At the DD-RSH-CAM with spin-orbit coupling level, Li4InSbO6 [C2] shows a computed lowest direct band-to-band transition energy minus band gap in DD-RSH-CAM of 0.19 eV. According to r2SCAN, of the electrons alone, at long wavelengths, Sc2Zr5O13 [R3] has an optical anisotropy Δn of 0.005 and a refractive index n of 2.211. At the Meep, on r2SCAN+U with the gap of HSE06 level, Cu6Mn9O20 [Cm] shows an ER of the wire-grid polarizer (WGP) at 193 nm of 22.4 dB and a wire-grid transmittance T at λ = 193 nm of 33 %. According to Meep, on r2SCAN, Pd2Bi [Cmc2_1] has a dense-line contrast of the mask of 94.6 % and a mask's best-focus shift between two pitches of 9.3 nm. According to r²SCAN, DyNiAl [P-62m] has a bulk modulus B of 94 GPa. According to r²SCAN, Ti6SiN4 [Cmcm] has a ΔHf of -1.62 eV/atom. According to r2SCAN+DMFT at 600 K with a fixed double counting, Mg3MnNi8 [R3m] has a relative change in resistivity for a tenfold reduction in the assumed scattering rate of 53 %. According to r²SCAN, wurtz-stannite Ag2HgGeS4(120) surface [Pmn2_1] has a specific surface energy of 0.20 J m⁻².